Ga1 Li1 S4 Zn2 in I-42m, under 5 GPa
functional: DFT-HSE06
atomic volume: 18.6 Å3/atom